Simulation summary

When orthorhombic LaLuAg2O2 in Imma, #74 is calculated with PBEsol (remark: doubtful: the cell and its end members may not have kept one structure), the enthalpy of mixing ΔH_mix from the P4/nmm end members LaAgO and LuAgO is 8.419 meV atom⁻¹.